{"formula": "hydroxylated hexagonal La2O3(0001) with a surface OH concentration of 10.0 × 10¹⁴ cm⁻²", "case": "surface O atom (bonded to O and 3 La; 2.6 Å below the adsorbate-free surface's top heavy atom) beside reacted Cl2 (split into 2 × Cl (on La)), coverage 0.83 per nm²", "xc": "r2SCAN ΔSCF on r2SCAN+rVV10 geometries", "remark": "its lab check passed, but had no case like this; one of several forms of this termination; the surface is metastable, as it has a lower form; the substrate's O line converged slowly; other products may be lower", "initial-state part of BE(O 1s) − BE(substrate O 1s) [eV]": 2.36}